When the band of the bend of CH bonded to two C and Ru (mixed with the C-C stretch of CH bonded to two C and Ru; the 4th highest in wavenumber of 5 such; 2 modes per cell) at the reacting site after the step O-H* + RuCp2 → O-Ru(C5H5)* + CpH on α-cristobalite SiO2(101) with 4.9 single silanols per nm² (1.6 nm² cell) is calculated with PBEsol (remark: not checked against measurements; the product may have lower forms), the surface-normal component of the infrared intensity per cell is 87 km/mol.
When the surface reaction cyclo[CH(CH3)CH2CH2CH2CH2](ads) → cyclo[C(CH3)CH2CH2CH2CH2](ads) + H(ads) on Rh(111) is calculated with harmonic transition-state theory on r2SCAN+rVV10//rev-vdW-DF2 (remark: the same calculation in rev-vdW-DF2 missed its lab check on barriers; the slab's lower magnetic state isn't used), the log₁₀ of the forward rate constant kf (s⁻¹) at 200 °C is 5.9, the log₁₀ of the forward rate constant kf (s⁻¹) at 300 °C is 7.0, the log₁₀ of the forward rate constant kf (s⁻¹) at 400 °C is 7.8, the log10(k_rev/s⁻¹) at 300 °C, per site at unit coverages is 6.2 and the base-10 logarithm of the reactive sticking coefficient at 300 °C is -1.0.